BCl3* → BCl2* + Cl* on Mo(321) already carrying 23.4 × 10¹⁴ B adatoms/cm², 1.11 nm² cell by RPBE//rev-vdW-DF2 (remark: not checked against measurements; the surface itself rearranges; the layer rearranges into a lower form than its reference; an adsorbed state may be short-lived; the layer has a lower arrangement that the search missed) => surface reaction energy ΔE, each adsorbate in its own cell -0.52 eV
clean (0001) surface of ruthenium, reaction SiH3(NiPr2) → SiH2(NiPr2)* + H* (SiH3(NiPr2) = (diisopropylamino)silane) at a full inhibitor layer of (dimethylamino)trimethylsilane (bound by SiMe3(NMe2) → SiC5H14N* + ½ H2; 1.9 per nm²), less one molecule per cell,, 1.57 nm² cell by r2SCAN+rVV10 (remark: not checked against measurements) => ΔEr for forming the adsorbed products from the non-interacting reactants -4.08 eV
amorphous 5:1:3 indium-gallium-zinc oxide, 8 Ga atoms, defect-free, quenched sample 2 by HSE06 on r2SCAN geometries (remark: such values missed their lab check; a learned potential made the glass) => average magnitude of the ⁷¹Ga quadrupole coupling constant C_Q over all Ga atoms 15.2 MHz
polar orthorhombic (Pca21) ZrO2, (001) film at -2% biaxial strain by DFT-LDA (remark: not checked against measurements) => mean strain-clamped static permittivity, electronic plus ionic 23.2, low-frequency dielectric constant along the growth direction at constant strain 24.9, average high-frequency dielectric constant ε∞ 5.51, εaa(0) at fixed strain, a being the long axis 20.0, clamped static relative permittivity along b 24.6, ε33^S (static, polar axis c) 24.9
InAs, boron incorporated on the arsenic sublattice, charge -2, no free-carrier scattering, 1e20 defects/cm³ by r2SCAN + T-matrix and Boltzmann transport (remark: this method missed its lab check on dopants that give free carriers; the defect's scattering is probably a little low; the host's gap nearly or wholly closes in this functional) => ⟨τph-def⁻¹⟩ at 0.5 THz 0.046 ns⁻¹, ⟨τph-def⁻¹⟩ at 1 THz 1.2 ns⁻¹, ⟨τph-def⁻¹⟩ at 1.5 THz 22 ns⁻¹, ⟨τph-def⁻¹⟩ at 2 THz 66 ns⁻¹
HfZrO4 (space group P21, no. 4), nitrogen incorporated on the oxygen sublattice, an ordered alloy, on the 2a site with 2 Zr + 1 Hf + 1 O neighbours at a mean 2.21 Å, with the pure elements as reservoirs by r2SCAN with HSE06 band edges (remark: not checked against measurements) => midgap formation energy 4.67 eV, equilibrium charge state for a mid-gap Fermi level -1 e
RuAl (space group Pm-3m, no. 221), Zr substituting for Ru at the (110) antiphase boundary, with a shift of 1/2[1-11], after sliding sideways from the ideal structure by r2SCAN meta-GGA (remark: not checked against measurements) => segregation energy at the site closest to the fault plane (negative = bound) 0.122 eV, minimum segregation energy among sites near the fault, negative if attractive -0.024 eV
TaN (space group P-6m2), randomly placed N vacancies, 2.9 per 100 lattice sites, or 6% of the N sites by r2SCAN on PBEsol geometries => approximate Ta share of the projected DOS at the Fermi level 94 %, approximate N share of the projected DOS at the Fermi level 6 %
*Al(CH3)2Cl → *Al(CH3)2 + *Cl over Cu(111) by harmonic transition-state theory on rev-vdW-DF2 (remark: this method missed its lab check on barriers) => log10(k1/s⁻¹), forward step, T = 200 °C 10.7, log10(k1/s⁻¹), forward step, T = 300 °C 11.2, log10(k1/s⁻¹), forward step, T = 400 °C 11.6, 300 °C reverse rate constant per site at unit coverages, log10(k/s⁻¹) 12.1, log10 of the probability of reaction per surface impingement from the gas at 300 °C 0.0
formation of CuCl⁻ and neutral CuCl by DEA to gaseous [CuCl]2 by B2GP-PLYP-D3(BJ)//ωB97X-D3(BJ) (remark: not checked against measurements) => reaction threshold energy from thermochemistry at 0 K 0.91 eV
reduced-density amorphous InGaZnO4 (ρ = 4.75 g cm⁻³), O atom (bonded to 2 In and 1 Ga; 3.62 Å from the defect) at interstitial H (charge +1; as a hydroxyl; nearest metals Zn at 2.6 Å, In at 2.6 Å, In at 2.7 Å, Ga at 3.3 Å and Ga at 3.6 Å) by r2SCAN meta-GGA (remark: such values missed their lab check; a learned potential made the glass; includes a lasting rearrangement of the glass) => C_Q(¹⁷O) 5.12 MHz, electric field gradient asymmetry parameter 0.35
YSi (space group Cmcm), interstitial Y by r2SCAN meta-GGA (remark: not checked against measurements) => effective E_f of the defect in stoichiometric material at 300 °C 6.56 eV
Si(111), with one Cl on each top Si atom, after adsorbing 10.4 Cl per nm², removal of one surface atom as SiCl2(g), 1.15 nm² cell by rev-vdW-DF2//r2SCAN+rVV10 (remark: not checked against measurements; a rebuilt layer, which a real surface needn't reach; an upper bound) => minimum removal energy over the sites sampled, any ligands coming from the surface 2.99 eV
SiH3SiH2 adsorbed on Si-terminated ZrSi2(021) (axes c < a < b) by RPBE//rev-vdW-DF2 (remark: the same calculation in rev-vdW-DF2 missed its lab check) => E_f (vs. SiH4(g), H2(g)) -0.38 eV
Si-centred dangling bond with mixed Si₂Ge back-bonding near SiO2 on Si-strained Si0.75Ge0.25(110), 0.8 Å into the Si0.75Ge0.25 from interface 2, total charge 0, reaction: Si• + H2 → Si-H + H by HSE06 hybrid DFT (remark: one path at one site in one model; the released atom ends up bonded, not free; this method missed its lab check) => activation barrier in the forward direction 0.99 eV, ETS − EFS 0.35 eV, ΔE = E_final − E_initial 0.64 eV
the gas-phase dissociative ionization e⁻ + Ni(CO)2(SMe2) → Ni(CO)2⁺ + Me2S + 2 e⁻ by ωB97M-V//ωB97X-D3(BJ) (remark: not checked against measurements; far from the other functionals; the double hybrid and the other functionals disagree) => reaction threshold energy from thermochemistry at 0 K 8.29 eV